Task: estimate the PBEsol result for tetragonal HfO₂ in P42/nmc with Y at 12.5% and Ti at 6.25% of the cation sites and O vacancies at 3.12% of the O sites for charge neutrality (fully relaxed, single Hf₂₆Y₄Ti₂O₆₂ SQS) (remark: the same calculation in r2SCAN+rVV10 missed its lab check; the polar phase is strongly distorted; the tetragonal cell is distorted, and is tetragonal only on average).
Answer: ΔE vs. Pca2_1 -17.6 meV per formula unit

Task: estimate the PBEsol result for non-polar orthorhombic (Pbcn) ZrO2 with S on 3.12% of the anion sites (relaxed lattice, Zr₃₂O₆₂S₂ simulation cell) (remark: not checked against measurements).
Answer: ΔE vs. Pca2_1 77.7 meV per formula unit

Q: What does r2SCAN give for t-phase Hf₀.₅Zr₀.₅O₂ (space group P42/nmc) with 12.5 cation% Al and 6.25 cation% Mo (fully relaxed, single Hf₁₃Zr₁₃Al₄Mo₂O₆₄ SQS) (remark: the same calculation in r2SCAN+rVV10 missed its lab check; the tetragonal cell is distorted, and is tetragonal only on average)?
A: The ΔE vs. Pca2_1 is -46.2 meV per formula unit.

Task: estimate the PBEsol result for Ba-doped monoclinic Hf₀.₂₅Zr₀.₇₅O₂ (P21/c) with Ba on 3.12% of cation sites and charge-compensating vacancies on 1.56% of O sites (fully relaxed, single Zr₂₄Hf₇BaO₆₃ SQS) (remark: not checked against measurements).
Answer: ΔE vs. Pca2_1 -38.2 meV per formula unit

Q: What does r²SCAN+rVV10 give for Hf₀.₅Zr₀.₅O₂ with the monoclinic P21/c structure and dual cation substitution by Mg (3.12%) and Ta (6.25%) (fully relaxed, single Zr₁₅Hf₁₄Ta₂MgO₆₄ SQS) (remark: not checked against measurements)?
A: The ΔE vs. Pca2_1 is -38.2 meV per formula unit.

Q: What does LDA give for t-phase Hf₀.₅Zr₀.₅O₂ (space group P42/nmc) with 6.25 cation% Sr and 6.25 cation% W (fully relaxed, single Hf₁₄Zr₁₄Sr₂W₂O₆₄ SQS) (remark: the same calculation in r2SCAN+rVV10 missed its lab check; the tetragonal cell is distorted, and is tetragonal only on average)?
A: The ΔE vs. Pca2_1 is -7.1 meV per formula unit.

Q: What does PBEsol give for antipolar orthorhombic (Pbca) HfO2 with Na on 6.25% of the cation sites and compensating vacancies on 4.69% of the O sites (stress-free, one quasi-random Hf30Na2O61 cell) (remark: not checked against measurements)?
A: The ΔE vs. Pca2_1 is -12.7 meV per formula unit.

Task: estimate the r²SCAN+rVV10 result for m-Hf₀.₅Zr₀.₅O₂ (P21/c) with 1.56% N and 1.56% F on the anion sublattice (fully relaxed, single Hf₁₆Zr₁₆O₆₂NF SQS) (remark: not checked against measurements).
Answer: ΔE vs. Pca2_1 -41.3 meV per formula unit

Q: What does HSE06 on r²SCAN+rVV10 geometries give for t-phase ZrO₂ (space group P42/nmc) with 3.12 cation% Si and 3.12 cation% Ce (fully relaxed, single Zr₃₀SiCeO₆₄ SQS) (remark: the same calculation in r2SCAN+rVV10 missed its lab check)?
A: The ΔE vs. Pca2_1 is -22.3 meV per formula unit.

Task: estimate the PBEsol result for antipolar orthorhombic (Pbca) ZrO2 with N on 1.56% of the anion sites and Cl on 1.56% of the anion sites (relaxed lattice, Zr₃₂O₆₂NCl simulation cell) (remark: not checked against measurements).
Answer: ΔE vs. Pca2_1 -11.8 meV per formula unit

Task: estimate the LDA result for Sr,W co-doped antipolar orthorhombic Pbca ZrO₂ with 3.12% Sr and 3.12% W on the cation sites (fully relaxed, single Zr₃₀SrWO₆₄ SQS) (remark: not checked against measurements).
Answer: ΔE vs. Pca2_1 -16.1 meV per formula unit

Q: What does PBEsol give for praseodymium-doped tetragonal ZrO₂ (space group P42/nmc) with Pr on 6.25% of its cation sites and compensating vacancies on 1.56% of its O sites (fully relaxed, single Zr₃₀Pr₂O₆₃ SQS) (remark: the same calculation in r2SCAN+rVV10 missed its lab check)?
A: The ΔE vs. Pca2_1 is -0.5 meV per formula unit.

Q: What does PBEsol give for Sc-doped monoclinic Hf₀.₂₅Zr₀.₇₅O₂ (P21/c) with Sc on 6.25% of cation sites and charge-compensating vacancies on 1.56% of O sites (fully relaxed, single Zr₂₃Hf₇Sc₂O₆₃ SQS) (remark: not checked against measurements)?
A: The ΔE vs. Pca2_1 is -54.6 meV per formula unit.

Q: What does HSE06 on r²SCAN+rVV10 geometries give for monoclinic P21/c Hf₀.₂₅Zr₀.₇₅O₂ doped with 3.12% Ti on the cation sites (fully relaxed, single Zr₂₄Hf₇TiO₆₄ SQS) (remark: not checked against measurements)?
A: The ΔE vs. Pca2_1 is -64.6 meV per formula unit.

Q: What does LDA give for O-deficient Sr-doped monoclinic ZrO₂ (P21/c), 3.12% of cations replaced by Sr, 1.56% of O sites vacant to balance the dopant and 3.12% more vacant and uncompensated (fully relaxed, single Zr₃₁SrO₆₁ SQS) (remark: not checked against measurements)?
A: The ΔE vs. Pca2_1 is -19.5 meV per formula unit.

Q: What does r²SCAN+rVV10 give for monoclinic (P21/c) HfO2 with Sc on 12.5% of the cation sites and Mo on 6.25% of the cation sites (stress-free, one quasi-random Hf26Sc4Mo2O64 cell) (remark: not checked against measurements)?
A: The ΔE vs. Pca2_1 is -48.0 meV per formula unit.

Q: What does r2SCAN give for Ba/W co-doped orthorhombic Pbcn HfO₂ with 3.12% Ba and 3.12% W on the cation sites (fully relaxed, single Hf₃₀BaWO₆₄ SQS) (remark: not checked against measurements)?
A: The ΔE vs. Pca2_1 is -10.7 meV per formula unit.

Q: What does PBEsol give for non-polar orthorhombic (Pbcn) Hf0.75Zr0.25O2 with Sc on 12.5% of the cation sites and compensating vacancies on 3.12% of the O sites (stress-free, one quasi-random Hf21Zr7Sc4O62 cell) (remark: not checked against measurements)?
A: The ΔE vs. Pca2_1 is 91.9 meV per formula unit.

Task: estimate the r²SCAN+rVV10 result for cation-anion co-doped HfO₂ (Sc on 6.25% of metal sites, H on 3.12% of anion sites) in the antipolar orthorhombic Pbca phase (fully relaxed, single Hf₃₀Sc₂O₆₂H₂ SQS) (remark: not checked against measurements).
Answer: ΔE vs. Pca2_1 -17.7 meV per formula unit

Task: estimate the LDA result for monoclinic P21/c Hf₀.₇₅Zr₀.₂₅O₂ doped with 6.25% Ge on the cation sites (fully relaxed, single Hf₂₃Zr₇Ge₂O₆₄ SQS) (remark: not checked against measurements).
Answer: ΔE vs. Pca2_1 -43.6 meV per formula unit

Task: estimate the LDA result for cation-anion co-doped HfO₂ (Gd on 12.5% of metal sites, F on 6.25% of anion sites) in the antipolar orthorhombic Pbca phase (fully relaxed, single Hf₂₈Gd₄O₆₀F₄ SQS) (remark: not checked against measurements).
Answer: ΔE vs. Pca2_1 -12.5 meV per formula unit

Task: estimate the PBEsol result for Ba/Ta co-doped orthorhombic Pbcn Hf₀.₅Zr₀.₅O₂ with 6.25% Ba and 12.5% Ta on the cation sites (fully relaxed, single Hf₁₃Zr₁₃Ta₄Ba₂O₆₄ SQS) (remark: not checked against measurements).
Answer: ΔE vs. Pca2_1 9.7 meV per formula unit

Q: What does LDA give for t-phase HfO₂ (space group P42/nmc) with 6.25 cation% Y and 6.25 cation% P (fully relaxed, single Hf₂₈Y₂P₂O₆₄ SQS) (remark: the same calculation in r2SCAN+rVV10 missed its lab check; the tetragonal cell is distorted, and is tetragonal only on average)?
A: The ΔE vs. Pca2_1 is -98.2 meV per formula unit.

Q: What does r2SCAN give for monoclinic (P21/c) ZrO2 with N on 1.56% of the anion sites and F on 1.56% of the anion sites (stress-free, Zr32O62NF cell) (remark: not checked against measurements)?
A: The ΔE vs. Pca2_1 is -52.4 meV per formula unit.

Task: estimate the PBEsol result for monoclinic P21/c Hf₀.₇₅Zr₀.₂₅O₂ doped with 3.12% Ge on the cation sites (fully relaxed, single Hf₂₃Zr₈GeO₆₄ SQS) (remark: not checked against measurements).
Answer: ΔE vs. Pca2_1 -56.1 meV per formula unit

Q: What does HSE06 on r²SCAN+rVV10 geometries give for ZrO₂ with the monoclinic P21/c structure and dual cation substitution by Ba (3.12%) and Nb (6.25%) (fully relaxed, single Zr₂₉Nb₂BaO₆₄ SQS) (remark: not checked against measurements)?
A: The ΔE vs. Pca2_1 is -50.9 meV per formula unit.

Q: What does r2SCAN give for HfO₂ with the monoclinic P21/c structure and dual cation substitution by Sc (12.5%) and W (6.25%) (fully relaxed, single Hf₂₆Sc₄W₂O₆₄ SQS) (remark: not checked against measurements)?
A: The ΔE vs. Pca2_1 is -67.5 meV per formula unit.

Q: What does HSE06 on r²SCAN+rVV10 geometries give for lanthanum-doped monoclinic HfO₂ (P21/c) with a dopant cation fraction of 12.5%, compensating oxygen vacancies at a site fraction of 3.12% and the dopants filling neighboring cation planes one by one along the polar phase's c direction (relaxed lattice, Hf₂₈La₄O₆₂ simulation cell) (remark: not checked against measurements; the polar phase is strongly distorted)?
A: The ΔE vs. Pca2_1 is -19.3 meV per formula unit.

Task: estimate the PBEsol result for t-phase ZrO₂ (space group P42/nmc) with 3.12 cation% Mg and 3.12 cation% Mo (fully relaxed, single Zr₃₀MgMoO₆₄ SQS) (remark: the same calculation in r2SCAN+rVV10 missed its lab check).
Answer: ΔE vs. Pca2_1 10.5 meV per formula unit

Q: What does LDA give for t-phase HfO₂ (space group P42/nmc) with 3.12 cation% Sr and 3.12 cation% Mo (fully relaxed, single Hf₃₀SrMoO₆₄ SQS) (remark: the same calculation in r2SCAN+rVV10 missed its lab check; the tetragonal cell is distorted, and is tetragonal only on average)?
A: The ΔE vs. Pca2_1 is 35.3 meV per formula unit.

Q: What does HSE06 on r²SCAN+rVV10 geometries give for t-phase HfO₂ (space group P42/nmc) with 3.12 cation% La and 3.12 cation% P (fully relaxed, single Hf₃₀LaPO₆₄ SQS) (remark: the same calculation in r2SCAN+rVV10 missed its lab check; the tetragonal cell is distorted, and is tetragonal only on average)?
A: The ΔE vs. Pca2_1 is -15.0 meV per formula unit.

Task: estimate the PBEsol result for HfO₂ with the monoclinic P21/c structure and dual cation substitution by Y (6.25%) and W (3.12%) (fully relaxed, single Hf₂₉Y₂WO₆₄ SQS) (remark: not checked against measurements).
Answer: ΔE vs. Pca2_1 -52.3 meV per formula unit